crystal; symmetry; system; method; remark; result
bare hexagonal La2O3(0001); -; "surface O atom (bonded to 4 La; 0.8 Å below the adsorbate-free surface's top heavy atom) beside reacted HF (split into F (on La) and H (on O)), coverage 0.83 per nm²"; r2SCAN ΔSCF on r2SCAN+rVV10 geometries; "its lab check passed, but had no case like this; the substrate's O line converged slowly; other products may be lower; a little less sure, as it converged slowly"; "O 1s relative binding energy (substrate line set to zero) -0.03 eV; final-state (screening) contribution to the O 1s binding energy shift from the substrate line 0.18 eV"
amorphous oxide with a metal composition of In:Ga:Zn = 1:4:1; -; O atom (neighbours Ga at 1.87 Å (which has 4 O), Ga at 1.89 Å (5 O), Ga at 2.14 Å (6 O)), quenched sample no. 6, free of defects; LAK ΔSCF on r2SCAN geometries; "not checked against measurements; a learned potential made the glass"; O 1s binding energy relative to the average for oxygen in the defect-free film -0.47 eV
amorphous InGaZnO4 capped with amorphous Al2O3; -; "O atom (bonded to 3 Al at 1.78 to 1.89 Å; 2.9 Å from the defect's centre; 5.3 Å into the amorphous Al2O3 from the other interface) at an O vacancy with added Cl (charge +1; 5.2 Å into the amorphous Al2O3 from the interface) in a stack"; r2SCAN ΔSCF on HSE06 geometries; "atoms' shifts narrowly missed their lab check; one small model of the interface"; O 1s CLS vs. the same atom with the defect absent 0.71 eV
single-layer WSe2 with an amorphous HfO2 overlayer; -; "O atom (bonded to 4 Hf at 2.10 to 2.40 Å; 2.5 Å from the defect's centre; 3.1 Å into the amorphous HfO2 from the interface) at an O vacancy (charge 0; 4.2 Å into the amorphous HfO2 from the interface) in a stack"; r2SCAN ΔSCF on HSE06+D3(BJ) geometries; "atoms' shifts narrowly missed their lab check; one small model of the interface"; O 1s CLS vs. the same atom with the defect absent 0.04 eV
amorphous ternary oxide containing gallium and zinc in a mole ratio of 1 to 5; -; "O atom (neighbours Ga at 1.84 Å (which has 4 O), Zn at 1.98 Å (4 O), Zn at 2.06 Å (4 O), Zn at 2.09 Å (4 O); 3.83 Å from the defect) at interstitial H (charge -1; as H on metal; nearest metals Zn at 1.6 Å, Zn at 1.7 Å, Ga at 3.3 Å, Zn at 3.4 Å and Zn at 3.5 Å)"; HSE06 ΔSCF on r2SCAN geometries; "not checked against measurements; a learned potential made the glass; usually not the lowest form at this charge; includes a lasting rearrangement of the glass; without the cell's charged background, about 0.2 eV higher per unit of positive charge"; O 1s binding energy relative to the average for oxygen in the defect-free film 0.46 eV
amorphous ternary oxide containing indium and zinc in a mole ratio of 1 to 1; -; O atom (neighbours Zn at 1.97 Å (which has 4 O), Zn at 2.02 Å (4 O), In at 2.15 Å (5 O), In at 2.32 Å (5 O)), quenched sample no. 5, free of defects; LAK ΔSCF on r2SCAN geometries; "not checked against measurements; a learned potential made the glass"; O 1s binding energy relative to the average for oxygen in the defect-free film 0.15 eV
baddeleyite-type HfO2; -; Mg_Hf-W_Hf pair, charge 0, atom: O with 1 W at 1.82 Å, 1 Hf at 2.16 Å and 1 Mg at 2.38 Å, 1.8 Å from the defect; PBEsol ΔSCF on r2SCAN geometries; such values missed their lab check; "O 1s binding energy shift with respect to the corresponding site in the pristine bulk 0.60 eV; O 1s XPS chemical shift vs. the mean of all oxygen sites in the defect-free crystal 0.36 eV"
bare (111)-oriented iridium surface; -; "O atom (bonded to C and Ir; one of 3 alike) of intact adsorbed Ir(acac)3, coverage = 0.63/nm2"; r2SCAN ΔSCF on r2SCAN+rVV10 geometries; "not checked against measurements; a charge-transfer final state, so the main line may lie higher"; "core-level O 1s binding-energy shift (relative to O bonded to C and Ir in gaseous Ir(acac)3, after adding the adsorbate-free surface's work function) 0.53 eV; final-state (screening) part of the O 1s shift (relative to O bonded to C and Ir in gaseous Ir(acac)3, after adding the adsorbate-free surface's work function) -1.60 eV"
amorphous Al2O3 capped with amorphous ZrO2; -; "O atom (bonded to 3 Al at 1.80 to 1.95 Å and 1 Zr at 2.49 Å; 2.2 Å from the defect's centre; 1.8 Å into the amorphous Al2O3 from the interface) at an O vacancy (charge 0; 3.0 Å into the amorphous Al2O3 from the interface) in a stack"; PBEsol ΔSCF on HSE06 geometries; "atoms' shifts narrowly missed their lab check; one small model of the interface; includes this model's interface dipole"; "O 1s binding energy shift relative to the average inside the defect-free amorphous ZrO2 0.55 eV; initial-state component of the O 1s binding-energy shift, referenced to the average peak position inside the pristine a-ZrO2 -0.10 eV; final-state contribution to the O 1s core-level shift relative to the mean line inside defect-free amorphous ZrO2 0.65 eV"
amorphous ternary oxide containing gallium and zinc in a mole ratio of 2 to 1; -; O atom (neighbours Ga at 1.85 Å (which has 5 O), Zn at 1.88 Å (4 O), Zn at 1.95 Å (4 O)), quenched sample no. 7, free of defects; HSE06 ΔSCF on r2SCAN geometries; "not checked against measurements; a learned potential made the glass"; O 1s binding energy relative to the average for oxygen in the defect-free film -0.89 eV
amorphous oxide with a metal composition of In:Ga:Zn = 5:1:3; -; "O atom (neighbours Ga at 1.79 Å (which has 4 O), Zn at 1.94 Å (4 O), In at 2.23 Å (4 O); 3.48 Å from the defect) at an O vacancy holding one H (charge -1; as H on metal; the missing O was bonded to 2 In, 1 Ga and 1 Zn; nearest metals Ga at 1.8 Å, In at 2.1 Å, In at 2.2 Å, Zn at 2.2 Å and In at 3.5 Å)"; LAK ΔSCF on r2SCAN geometries; "not checked against measurements; a learned potential made the glass; it may ionize in a larger cell; metals trap two of the electrons, and in HSE06 such forms are almost never as stable as charge +1; without the cell's charged background, about 0.2 eV higher per unit of positive charge"; O 1s binding energy relative to the average for oxygen in the defect-free film -0.34 eV
SiO2/Si(110) stack; -; "added O atom (bonded to 2 Si at 1.61 to 1.62 Å with an angle of 162°; 2.0 Å into the Si from the interface) at interstitial O (charge 0; 2.0 Å into the Si from the interface) in a stack"; r2SCAN ΔSCF on HSE06 geometries; "atoms' shifts narrowly missed their lab check; one small model of the interface; includes this model's interface dipole"; O 1s binding energy shift relative to the average inside the defect-free amorphous SiO2 -1.38 eV
amorphous ternary oxide containing gallium and zinc in a mole ratio of 5 to 1; -; "O atom (neighbours Ga at 1.86 Å (which has 4 O), Ga at 1.91 Å (4 O), Ga at 2.06 Å (5 O); 1.6 Å from the defect) at an O vacancy (charge +2; the missing O was bonded to 2 Ga and 1 Zn; nearest metals Ga at 2.0 Å, Ga at 2.1 Å, Zn at 2.5 Å, Ga at 3.6 Å and Zn at 3.7 Å)"; LAK ΔSCF on r2SCAN geometries; "not checked against measurements; a learned potential made the glass; without the cell's charged background, about 0.2 eV higher per unit of positive charge"; O 1s binding energy relative to the average for oxygen in the defect-free film 0.78 eV
amorphous oxide with a metal composition of In:Ga:Zn = 2:1:2; -; "O atom (of a hydroxyl; neighbours Zn at 1.96 Å (which has 4 O), Zn at 2.01 Å (4 O), In at 2.28 Å (6 O); H at 0.981 Å; 0.98 Å from the defect) at interstitial H (charge +1; as a hydroxyl; nearest metals Zn at 2.5 Å, Zn at 2.5 Å, Ga at 2.5 Å, In at 2.7 Å and In at 3.2 Å)"; HSE06 ΔSCF on r2SCAN geometries; "a learned potential made the glass; without the cell's charged background, about 0.2 eV higher per unit of positive charge"; O 1s binding energy relative to the average for oxygen in the defect-free film 1.92 eV
bilayer model 2 of a-SiO2 on top of a-InGaZnO4; -; "O atom (bonded to 1 Si at 1.62 Å and 2 In at 2.04 to 2.36 Å; 3.1 Å from the defect's centre; 0.5 Å into the amorphous InGaZnO4 from the interface) at an O vacancy with added 2 H (charge +2; 1.1 Å into the amorphous SiO2 from the interface) in a stack"; r2SCAN ΔSCF on HSE06 geometries; "atoms' shifts narrowly missed their lab check; one small model of the interface"; O 1s CLS vs. the same atom with the defect absent 1.00 eV
Hf1 O4 Zr1; Pc; C_O-Mg_Hf pair, polar orthorhombic phase, Hf and Zr in alternate (001) planes, charge -2, on the O site with 2 Hf at 2.04 to 2.14 Å and 1 Zr at 2.17 Å, atom: O with 1 C at 1.53 Å, 1 Mg at 2.03 Å, 1 Zr at 2.10 Å and 1 Hf at 2.73 Å, 1.5 Å from the defect; PBEsol ΔSCF on r2SCAN geometries; such values missed their lab check; "O 1s binding energy shift with respect to the corresponding site in the pristine bulk 0.61 eV; O 1s XPS chemical shift vs. the mean of all oxygen sites in the defect-free crystal 0.39 eV"
amorphous SiO2 capped with amorphous Hf0.5Zr0.5O2; -; "O atom (bonded to 2 Zr at 2.02 to 2.06 Å and 1 Hf at 2.20 Å; 2.0 Å from the defect's centre; 3.5 Å into the amorphous Hf0.5Zr0.5O2 from the interface) at an O vacancy (charge 0; 2.7 Å into the amorphous Hf0.5Zr0.5O2 from the interface) in a stack"; r2SCAN ΔSCF on HSE06 geometries; "atoms' shifts narrowly missed their lab check; one small model of the interface"; O 1s CLS vs. the same atom with the defect absent 0.18 eV
amorphous In-Zn oxide (In:Zn = 1:5); -; "O atom (of a hydroxyl; neighbours Zn at 1.99 Å (which has 4 O), Zn at 2.07 Å (4 O), In at 2.17 Å (5 O); H at 1.022 Å; 1.02 Å from the defect) at interstitial H (charge +1; as a hydroxyl; nearest metals Zn at 2.4 Å, Zn at 2.5 Å, Zn at 2.5 Å, Zn at 2.6 Å and In at 2.7 Å)"; r2SCAN ΔSCF; "a learned potential made the glass; without the cell's charged background, about 0.2 eV higher per unit of positive charge"; O 1s binding energy relative to the average for oxygen in the defect-free film 1.29 eV
Mg1 O1; -; B_Mg-Li_Mg pair, charge 0, atom: O with 1 B at 1.40 Å, 4 Mg at 2.17 to 2.47 Å and 1 Li at 2.23 Å, 1.4 Å from the defect; HSE06 ΔSCF on r2SCAN geometries; such values missed their lab check; change in oxygen 1s binding energy from its perfect-crystal value 1.68 eV
amorphous Al2O3 between Mo(110) electrodes with 6.2 more O per nm²; -; "O atom (bonded to 3 Al at 1.76 to 1.94 Å; 2.7 Å from the defect's centre; 3.6 Å into the amorphous Al2O3 from the electrode's outer plane) at interstitial Cl (2.2 Å into the amorphous Al2O3 from the electrode's outer plane) in a stack"; r2SCAN ΔSCF; "atoms' shifts narrowly missed their lab check; one small model of the interface; the stack has a lower, rebuilt form; includes a wider rearrangement of the stack; the shift's zero is unsure by a few tenths of an eV"; O 1s BE shift (reference: mean peak position in defect-free amorphous Al2O3, 3–5.5 Å from the metal) -0.57 eV
amorphous In3GaZn2O8 capped with amorphous Al2O3; -; "O atom (bonded to 1 H at 0.99 Å and 2 Al at 1.79 to 1.86 Å; bonded to the added H; 0.4 Å into the amorphous In3GaZn2O8 from the interface) at C on O's site with added H (charge +7; 0.6 Å into the amorphous In3GaZn2O8 from the interface) in a stack"; HSE06 ΔSCF; "atoms' shifts narrowly missed their lab check; one small model of the interface; includes a wider rearrangement of the stack; an unsure alignment; atoms move off their sites"; O 1s binding energy shift relative to the average inside the defect-free amorphous In3GaZn2O8 3.07 eV
amorphous phase of InGaZnO4 (3 K/ps quench); -; O atom (of those within 4 Å) whose 1s level changes most at an O vacancy (charge +2); HSE06 ΔSCF on r2SCAN geometries; "not checked against measurements; a learned potential made the glass; without the cell's charged background, about 0.2 eV higher per unit of positive charge; some sites aren't minima in HSE06; some sites include a lasting rearrangement of the glass"; "O 1s core-level shift (CLS) averaged over 38 sites and referenced to the mean O binding energy in the defect-free film 0.34 eV; O 1s core-level shift (CLS) from the mean O 1s BE of the defect-free film, minimum across 38 sites -0.42 eV; highest O 1s core-level shift among 38 sites, relative to the mean O 1s binding energy of the defect-free film 1.30 eV; mean core-level binding-energy shift ΔE_B of O 1s (4 sites bonded to 2 In and 2 Ga, zero at the O average of the defect-free film) 0.38 eV; avg. ΔBE(O 1s) (5 sites bonded to 2 In + 1 Ga + 1 Zn, vs. mean O BE of the defect-free film) 0.36 eV; O 1s BE shift vs. the defect-free film's O mean (average of the 3 sites with 3 In as bonded neighbors) -0.02 eV"
amorphous In-Ga-Zn oxide (In:Ga:Zn = 4:1:1); -; "O atom (of a hydroxyl; neighbours In at 2.20 Å (which has 6 O), In at 2.21 Å (6 O), In at 2.38 Å (5 O); H at 0.967 Å; 0.97 Å from the defect) at interstitial H (charge +1; as a hydroxyl; nearest metals In at 2.6 Å, In at 2.7 Å, In at 2.7 Å, In at 3.0 Å and In at 3.1 Å)"; LAK ΔSCF on r2SCAN geometries; "a learned potential made the glass; without the cell's charged background, about 0.2 eV higher per unit of positive charge"; O 1s binding energy relative to the average for oxygen in the defect-free film 2.48 eV
amorphous In-Ga oxide (In:Ga = 1:2); -; "O atom (neighbours Ga at 1.84 Å (which has 4 O), In at 2.02 Å (4 O), In at 2.25 Å (4 O); 3.62 Å from the defect) at an O vacancy holding one H (charge -1; as H on metal; the missing O was bonded to 1 In and 2 Ga; nearest metals Ga at 1.6 Å, In at 1.7 Å, Ga at 2.1 Å, Ga at 3.2 Å and Ga at 3.8 Å)"; r2SCAN ΔSCF; "not checked against measurements; a learned potential made the glass; metals trap two of the electrons, and in HSE06 such forms are almost never as stable as charge +1; without the cell's charged background, about 0.2 eV higher per unit of positive charge"; O 1s binding energy relative to the average for oxygen in the defect-free film -0.18 eV